Simulation summary

1. InGaZnO4 (amorphous), H atom (neighbours In at 1.81 Å (which has 3 O), In at 2.21 Å (5 O); nearest O at 2.70 and 2.77 Å) at an O vacancy holding one H (charge +1; as H on metal; the missing O was bonded to 3 In and 1 Zn; nearest metals In at 2.1 Å, In at 2.3 Å, In at 2.4 Å, Zn at 2.4 Å and Zn at 3.0 Å): LAK on r2SCAN geometries (remark: such values missed their lab check, which had only other elements; a learned potential made the glass) ²H NMR quadrupolar coupling parameter C_Q 0.051 MHz, EFG asymmetry parameter η 0.14
2. zinc-blende GaP, zinc incorporated on the gallium sublattice, charge state -1, free-carrier scattering neglected, defect concentration 1 × 10²⁰ cm⁻³: HSE06 (partly with r2SCAN force constants) + T-matrix and Boltzmann transport (remark: the same calculation in r2SCAN missed its lab check on dopants that give free carriers; the defect's scattering is probably a little low) κ_L (300 K, boundary MFP 20 nm) 7.90 W/m-K, κ_L (300 K, boundary MFP 100 nm) 20.9 W/m-K, κ_L (300 K, boundary MFP 1000 nm) 53.0 W/m-K
3. monoclinic HfO2 (P21/c), interstitial fluorine, total spin moment of 1 μB in the 0 charge state and 0 μB in the -1 charge state, with a metastable structure in the -1 charge state: DFT-r2SCAN (remark: from an extrapolated curve; such barriers missed their lab check, and real ones can be far lower) Marcus barrier for electron capture in charge state 0 0.75 eV
4. isolated neutral Sc–In diatomic system, most stable electronic state found within the spin-unrestricted approach: scalar-relativistic r2SCAN net unpaired electron count at an internuclear distance of 0.7 Å 4, net unpaired electron count at an internuclear distance of 0.8 Å 4, net unpaired electron count at an internuclear distance of 0.9 Å 4, net unpaired electron count at an internuclear distance of 1 Å 4, net unpaired electron count at an internuclear distance of 1.1 Å 4, net unpaired electron count at an internuclear distance of 1.2 Å 4
5. gas-phase dissociation SiI(OMe) → Si(OMe) + I: PBE0-D3(BJ)//ωB97X-D3(BJ) (remark: not checked against measurements) dissociation energy at 0 K 3.19 eV
6. CaF2 (Fm-3m), interstitial ruthenium: DFT-HSE06 (remark: a lower state may be missing; this method missed its lab check on levels) ZPL of the conduction-band-to-defect transition (initial charge state +2) 5.25 eV, relaxation energy E_rel (electron capture, initial charge +2) 2.34 eV, average vibrational quantum for electron capture by a centre of charge +2 54 meV, lower bound on the HR factor for electron capture at charge +2 43.0, classical energy barrier to non-radiative electron capture by the defect in charge state +2 0.90 eV, emission peak energy for radiative electron capture in charge state +2 2.91 eV
7. polar orthorhombic (Pca21) Hf0.5Zr0.5O2 with Ce on 6.25% of the cation sites, (001) film at -3% biaxial strain, one quasi-random Hf15Zr15Ce2O64 cell, uniform polarization reversal with oxygen crossing the cation planes, through Pbcm: HSE06 on r2SCAN+rVV10 geometries calculated electronic band gap (at the transition state) 3.98 eV
8. MoO2Br adsorbed on Mo(321): detailed balance with unit sticking on RPBE//rev-vdW-DF2 (remark: the same calculation in rev-vdW-DF2 missed its lab check on binding energies; some starts fell apart, so it may be short-lived) log10 of the desorption rate constant in s⁻¹ at 200 °C -33.6, log10 of the desorption rate constant in s⁻¹ at 300 °C -24.4, log10 of the desorption rate constant in s⁻¹ at 400 °C -18.0
9. CH3C(O)CHC(CH2)O(ads) → CH3CCHC(CH2)O(ads) + O(ads) on Si-terminated NiSi2(111): harmonic transition-state theory on r2SCAN+rVV10//rev-vdW-DF2 (remark: the same calculation in rev-vdW-DF2 missed its lab check on barriers) log10 k_fwd (s⁻¹) at 200 °C 2.6, log10 k_fwd (s⁻¹) at 300 °C 4.2, log10 k_fwd (s⁻¹) at 400 °C 5.4, log10 of the site-normalized backward rate constant in s⁻¹ at unit coverages, 300 °C 2.7
10. gas-phase reaction TiCl(NH2)3 → TiCl(NH2)2 + NH2: a collision-limit estimate on CCSD(T)//PBE0-D3(BJ) (remark: not checked against measurements) log10(k∞,max/s⁻¹) at 200 °C -20.6, log10(k∞,max/s⁻¹) at 300 °C -13.8, log10(k∞,max/s⁻¹) at 400 °C -9.0
11. gas-phase reaction BCl(NMe2)2 → BCl(NMe2) + NMe2: a collision-limit estimate on PBE0-D3(BJ) (remark: not checked against measurements) log10(k∞,max/s⁻¹) at 200 °C -28.8, log10(k∞,max/s⁻¹) at 300 °C -20.3, log10(k∞,max/s⁻¹) at 400 °C -14.3
12. Ge(001) surface with a 2×1 surface unit cell and Cl termination, reaction SiH4(g) + Cl* → H* + SiH3Cl(g) (exchange with a surface group; the two bonds swap partners) at a surface Ge atom, lateral cell area of 2.56 nm²: transition-state theory on HSE06-D3(BJ)//r2SCAN+rVV10 (remark: not checked against measurements) log10 of the reaction rate per free site in s⁻¹ from the gas at 1 Torr and 300 °C -6.4, log10 of the reaction rate per free site in s⁻¹ from the gas at 1 Torr and 400 °C -5.0, log10 of the reaction rate per free site in s⁻¹ from the gas at 1 Torr and 500 °C -3.9
13. H-terminated Si0.5Ge0.5(100)-(2×1) (one H per dimer atom), reaction Si-H* + PH3 → Si-PH2* + H2, lateral cell area 1.22 nm², under 10 Pa of gas: transition-state theory on optB88-vdW//r2SCAN+rVV10 (remark: r2SCAN+rVV10 missed its lab check on sticking probabilities; one random arrangement of the alloy; with estimated vibrations) log10[k(250 °C)/s⁻¹] for the adsorbed precursor state reacting -8.4
14. Si2Cl6* dissociation to SiCl2SiCl3* + Cl* over the hexagonal MoSi2(10-11) surface with Si termination: harmonic transition-state theory on rev-vdW-DF2 (remark: this method missed its lab check on barriers) log10 k_fwd (s⁻¹) at 200 °C 5.4, log10 k_fwd (s⁻¹) at 300 °C 6.6, log10 k_fwd (s⁻¹) at 400 °C 7.4, log10 of the site-normalized backward rate constant in s⁻¹ at unit coverages, 300 °C -1.2, reactive sticking coefficient at 300 °C (log10) -5.9
15. SiOCH, modeled as methylated amorphous SiO2 with 2.8 Si-CH3 and 1.4 OH per nm², acetic acid adsorbed, lateral cell area 1.45 nm², under 10 Pa of gas: transition-state theory on optB88-vdW//r2SCAN+rVV10 (remark: not checked against measurements; a lower, reacted state exists; one patch of a glass that a learned potential made; the slab may have a lower form) log10(equilibrium coverage) of the molecularly adsorbed species at 250 °C, as a fraction of sites and with reactions neglected -4.5
16. isolated neutral Ga–Re diatomic system, lowest-lying state found, measured from the free-atom dissociation limit: scalar-relativistic MP2 (remark: not checked against measurements; lacks spin-orbit coupling, which matters here) interatomic potential at 1 Å 174.1 eV, interatomic potential at 1.1 Å 109.7 eV, interatomic potential at 1.2 Å 70.14 eV, interatomic potential at 1.3 Å 45.54 eV, interatomic potential at 1.5 Å 18.49 eV, interatomic potential at 1.6 Å 11.37 eV
17. AlMe2(OiPr) adsorbed on hydroxylated hexagonal La2O3(0001), with 10.0 OH per nm², non-dissociative adsorption, θ = 0.83 nm⁻²: r2SCAN+rVV10 (remark: one of several forms of this termination; the surface is metastable, as it has a lower form) net Bader charge of the adsorbate -0.01 e, adsorption-induced vacuum level shift 0.58 eV
18. Pd2LuSi (Pnma), DFT structure at the r2SCAN level, a axis longest and c shortest: LAK + Boltzmann transport with a constant mean free path (remark: not checked against measurements) relative resistivity change in a transverse magnetic field (orbital effect, averaged over three axes, B times mean free path of 100 T nm) 2.6 %, relative resistivity change in a transverse magnetic field (orbital effect, averaged over three axes, B times mean free path of 1000 T nm) 62 %, three-axis-averaged longitudinal orbital magnetoresistance at Bλ = 100 T·nm 1.5 %, three-axis-averaged longitudinal orbital magnetoresistance at Bλ = 1000 T·nm 24 %
19. amorphous InGaZnO_x (In/Ga/Zn molar ratio 1/3/2), O atom (bonded to 2 Ga and 1 Zn; 3.10 Å from the defect) at an O vacancy (charge +2; the missing O was bonded to 2 Ga and 1 Zn; nearest metals Ga at 2.3 Å, Zn at 2.7 Å, Ga at 3.2 Å, Ga at 3.4 Å and Zn at 3.5 Å): DFT-r2SCAN (remark: not checked against measurements; a learned potential made the glass; without the cell's charged background, about 0.2 eV higher per unit of positive charge; with the core hole its sign may differ) initial-state chemical shift of the O 1s binding energy from its mean in the defect-free film -0.18 eV, O 1s binding energy shift in the initial-state approximation, relative to the same atom without the defect 0.32 eV
20. AlRh (Pm-3m), free-standing 1.52 nm diameter [110] nanowire, longitudinal transport at 300 K, one 58-atom Al29Rh29 unit per period, from projections onto atom-centered spheres: DFT-r2SCAN (remark: magnetic here, unlike the bulk, perhaps spuriously; its moments gain little, and may vanish with more k-points; the k-mesh may miscount a channel) fraction of the ballistic conductance carried by undercoordinated atoms 73.0 %
21. the gas-phase reaction Al(OtBu)3 + NH3 → Al(NH2)(OtBu)2 + tBuOH: transition-state theory on ωB97M-V//PBE0-D3(BJ) (remark: not checked against measurements; the saddle lies below the separated products; the reactants first form a complex; the barrier from the reactants' complex may be much higher) log10(k_obs/s⁻¹) under pseudo-first-order conditions, 100 Pa co-reactant, 200 °C 3.9, log10(k_obs/s⁻¹) under pseudo-first-order conditions, 100 Pa co-reactant, 300 °C 4.9, log10(k_obs/s⁻¹) under pseudo-first-order conditions, 100 Pa co-reactant, 400 °C 4.9
22. dmap adsorbed on Ni/Si-terminated NiSi(111) precovered with 10.4 O per nm², 1.16 nm² cell, dmap: 1-dimethylamino-2-propoxide: RPBE//rev-vdW-DF2 (remark: the same calculation in rev-vdW-DF2 missed its lab check on clean surfaces; the surface itself rearranges; the layer rearranges into a lower form than its reference; the layer has a lower arrangement that the search missed; the search may have missed a lower arrangement of the layer; may include a further rebuilding of the surface) formation energy ΔE_f with respect to gaseous CH4, H2O, NH3 and H2 4.98 eV, ΔE_ads relative to the clean surface (positive = weaker adsorption) 0.05 eV
23. exit-channel complex of the gas-phase WOF4 + SiH4 → WO(SiH3)F3 + HF silylation, 2S+1 = 1: r2SCAN-D4//ωB97X-D3(BJ) (remark: not checked against measurements) enthalpy relative to the separated reactants at 298 K 111.8 kJ/mol
24. cleavage of the GaH2–NH2 bond in gas-phase GaH2(NH2): PBE0-D3(BJ)//ωB97X-D3(BJ) (remark: not checked against measurements) dissociation energy at 0 K 3.85 eV
25. wz-Ga0.75Sc0.25N containing compensating V_cation (2.08% of cation sites) and V_N (2.08% of N sites), zero external stress, random alloy modelled by one Ga35Sc12N47 SQS, no domain walls: DFT-PBEsol (remark: the same calculation in r2SCAN+rVV10 missed its lab check) d33 8.3 pm/V, d31 -3.2 pm/V, d15 -3.7 pm/V, clamped-film piezoelectric coefficient d33,f along c 5.69 pm/V
26. Al0.75Sc0.25N (wurtzite), Zr content 12.5% of cation sites, compensating cation vacancies 4.17% of cation sites, fully relaxed, single Al28Sc12Zr6N48 SQS: DFT (LDA) (remark: not checked against measurements) a-axis lattice parameter 3.321 angstrom, lattice parameter c 4.759 angstrom
27. molybdenite (MoS2) (P63/mmc), interstitial magnesium: DD-RSH-CAM (remark: a lower state may be missing; a less sure level; may be too deep; this method missed its lab check) charge-state transition level (+1/+2) referenced to the VBM 0.99 eV, charge-state transition level (+1/+2) under the CBM 0.47 eV, charge-state transition level (0/+1) referenced to the VBM 1.23 eV, charge-state transition level (0/+1) under the CBM 0.24 eV
28. HF adsorbed on graphite(0001), coverage 0.77 per nm², intact: r2SCAN+rVV10 closest-contact distance between adsorbate H and surface C atoms not bonded to each other 2.19 angstrom, largest change in F-H bond length on adsorption 0.006 angstrom
29. added Ca atom in a-SiCN:H (H content 39 at.%), q = 0, mean over supercells: HSE06 on r2SCAN geometries (remark: not checked against measurements; the glass is a bond-switching model; a lower path may be missing) diffusion barrier for 10 Å of travel starting at the global-minimum site 2.65 eV
30. pristine TiN(100), surface Ti atom (bonded to 5 N, and to Cl of the adsorbate; level with the adsorbate-free surface's top heavy atom; one of 2 alike) beside intact adsorbed MoO2Cl2, surface coverage 0.86 nm⁻²: r2SCAN on r2SCAN+rVV10 geometries atoms-in-molecules (AIM) charge on Ti in the ground state 1.86 e, QTAIM charge of Ti in the presence of the core hole, including the hole's charge 1.48 e
31. monolayer MoS2 capped with amorphous HfO2, model's 16 Mo atoms bonded to six S in the monolayer MoS2 in a stack: PBEsol on HSE06+D3(BJ) geometries (remark: atoms' shifts narrowly missed their lab check; one small model of the interface) mean initial-state Mo 3d binding-energy shift (relative to the mean line inside the monolayer MoS2) 0.00 eV, lowest initial-state Mo 3d binding-energy shift (relative to the mean line inside the monolayer MoS2) -0.05 eV, highest initial-state Mo 3d binding-energy shift (relative to the mean line inside the monolayer MoS2) 0.07 eV
32. monoclinic (P21/c) Hf0.5Zr0.5O2 with Ca on 3.12% of the cation sites and compensating vacancies on 1.56% of the O sites, clamped to the polar phase's (001) plane at +3% biaxial strain, in its own lowest orientation, one quasi-random Zr16Hf15CaO63 cell: r2SCAN+rVV10 Z*(Ca), mean 2.53 e, Z*(Hf), mean 5.14 e, Z*(Zr), mean 5.21 e, Z*(O), mean -2.59 e